formula & space group & functional & result & experiment \\
\hline
scheelite ZrGeO₄ & - & r2SCAN & length of lattice vector a 4.878 Å; lattice constant c 10.600 Å & a = 4.866, c = 10.55 Å (X-ray diffraction) \\
rhombohedral YFe₃ & R3̄m & r2SCAN+D3 & volume per atom 16 Å^3/atom & - \\